DFT results

Fm-3m HfO2(110) on C2/m SrBi2O4(100) by r²SCAN+rVV10 → separation work 0.994 J m⁻², shortest film–substrate distance 2.19 Å, interface dipole 0.982 eV